- single Cu adatom at an Mg-substituted B-type step of Cu(111), with every second edge atom replaced by Mg: transition-state theory on RPBE with r²SCAN+rVV10's prefactor (remark: the same calculation in r2SCAN+rVV10 missed its lab check on barriers; the adatom is metastable, as it's lower once it enters or rearranges the surface; the added element's arrangement is assumed; only a scale, as the barrier is under 3 kT) terrace hopping rate per path at 100 °C 1.4e+11 s⁻¹, terrace hopping rate per path at 250 °C 3.1e+11 s⁻¹, terrace hopping rate per path at 400 °C 4.7e+11 s⁻¹
- a single Pt adatom at a close-packed step of Mo(110): transition-state theory on PBEsol with r²SCAN+rVV10's prefactor (remark: the same calculation in r2SCAN+rVV10 missed its lab check on barriers) terrace hopping rate per path at 25 °C 51 s⁻¹, terrace hopping rate per path at 100 °C 6000 s⁻¹, terrace hopping rate per path at 250 °C 1.4e+06 s⁻¹, terrace hopping rate per path at 400 °C 2.8e+07 s⁻¹